Simulation summary

At the ωB97X-D3(BJ) level, the gas-phase SiBr4 + AlCl3 ligand-exchange product complex before dissociation into SiBr3Cl and AlBrCl2 (singlet) shows a Al-Br distance (bond that the reaction forms) of 2.24 Å and a Al-Br Mayer bond order (bond that the reaction forms) of 1.17.

According to ωB97X-D3(BJ), an intermediate species in the vapor-phase ligand exchange of TiBr4 with Al(CH3)2Cl producing TiBr3Cl and Al(CH3)2Br (singlet, with both the old and the new bonds) has a Al-Br distance (bond that the reaction forms) of 2.46 Å and a Al-Br Mayer bond order (bond that the reaction forms) of 0.54.

According to ωB97X-D3(BJ), gaseous AlBr3(PMe3) (name: tribromo(trimethylphosphine)aluminium) has a Al-Br distance (center to ligand) of 2.274 Å, a Al-P distance of 2.371 Å, a Br-Al-Br angle of 116 degrees and a Br-Al-P angle of 102 degrees.

According to ωB97X-D3(BJ), the reactant complex (RC) for the ligand-exchange reaction ScBr3 + AlH(CH3)2 → ScHBr2 + Al(CH3)2Br in the gas phase (singlet) has a Al-Br distance (bond that the reaction forms) of 2.50 Å and a Al-Br Mayer bond order (bond that the reaction forms) of 0.50.